Calculations on Mn8C (#225) with DFT (r2SCAN) (remark: doubtful) yield a magnetic moment per atom of 0.91 μB/atom.